r2SCAN meta-GGA run on Ba3Bi2O7 [I4/mmm] finished: modulus of elasticity in shear = 52 GPa, elastic modulus = 133 GPa
r2SCAN+rVV10 run on MoRb2Se4 [Pnma] finished: modulus of elasticity in shear = 10 GPa, elastic modulus = 24 GPa
r2SCAN meta-GGA run on Nb2RbRe3Te6W [Pm] finished: modulus of elasticity in shear = 13 GPa, elastic modulus = 32 GPa
r2SCAN meta-GGA run on BeCo3Re2 [P63/mmc], no spin finished: modulus of elasticity in shear = 183 GPa, elastic modulus = 463 GPa
r2SCAN+rVV10 run on AlCrF7Tl [P-1] finished: modulus of elasticity in shear = 36 GPa, elastic modulus = 87 GPa
r2SCAN+rVV10 run on LuOCl [R-3m] finished: modulus of elasticity in shear = 24 GPa, elastic modulus = 62 GPa
r2SCAN meta-GGA run on AgEuPt4 [F-43m] finished: modulus of elasticity in shear = 68 GPa, elastic modulus = 180 GPa
r2SCAN+rVV10 run on Ge2K2O8Te [C2/m] finished: modulus of elasticity in shear = 43 GPa, elastic modulus = 110 GPa